Computed values

When a C atom (in C5H13AlO; bonded to H, O and 2 C) of reacted AlMe2(OiPr) (inserted into a surface Si-Si bond) on H/Si(100)-(2×1) (1 ML, one H per dimer atom) (adsorbed at an areal density of 0.85/nm²) is calculated with r²SCAN on r²SCAN+rVV10 geometries (remark: other products may be lower), the ground-state Bader charge of C is 0.41 e.